{"formula": "trigonal Ga₂Al₄P₅As", "sg": "#156", "xc": "PET-OMAD-S (machine-learned potential)", "frequency of the lowest Γ-point optical mode (negative values denote imaginary frequencies) [cm-1]": 48.27}